Simulation summary

1. In5Ni (I4/mcm, tetragonal): DFT (r2SCAN) DOS within ~0.4 eV of E_F 0.316 states/eV per atom
2. Au2PdZn2 (R-3m, rhombohedral), (0001) facet, film thickness 9.5 Å: DFT (r2SCAN) average nearest-neighbour interatomic distance 2.578 Å, slab thickness d between the centres of the outermost atoms 7.835 Å, shortest interatomic contact 2.538 Å
3. TiPdZnAl (F-43m), (110) surface, 10.9 Å film: DFT (PBEsol) specific surface energy 1.50 J m-2
4. BiBr6InK2 (R3, rhombohedral): DFT (PBEsol) computed widest band gap in the vicinity of the Fermi level 1.561 eV, computed HOMO-LUMO gap 1.561 eV
5. Au4CuInSn6 (P1), neutral Sn vacancy (next to 4 Au and 2 Cu), 24-atom cell: DFT (r2SCAN) DOS within ~0.4 eV of E_F 0.398 states/eV per atom
6. Cd2Mg2Se3Te (C2, monoclinic), substitutional antimony on the selenium site (site 2 of 2), 1 in every 12 substituted: DFT (r2SCAN) (remark: doubtful) net spin magnetic moment per cell 0.333 μ_B, maximum local spin moment 0.110 μ_B
7. BeP2 (beryllium diphosphide) (C2/c, monoclinic), substitutional gold on the phosphorus site (site 4 of 5), 1 in every 32 substituted: DFT (PBEsol) substitution energy 1.40 eV
8. HfK2O6Ta (Fm-3m, cubic), neutral potassium vacancy defect, 40-atom simulation cell, with respect to the elemental phases: r2SCAN+D3(BJ)-ATM ΔE_f 5.42 eV